compound; system; functional; remark; Zr 3d5/2 binding energy (referenced to the vacuum level of the adsorbate-free surface, calibrated to one measured line) [eV]
clean m-ZrO2(-111); "surface Zr atom (bonded to 6 O, and to N of the adsorbate; 0.9 Å below the adsorbate-free surface's top heavy atom; one of 3 alike) beside reacted Zr(NMe2)4 (split into C6H18N3Zr (on O and Zr) and C2H6N (on Zr)), coverage = 0.75/nm2"; r2SCAN ΔSCF on r2SCAN+rVV10 geometries; "its lab check passed, but had no case like this; its calibration, in a metal, may not carry over; other products may be lower; less sure for a transition metal in a compound"; 186.56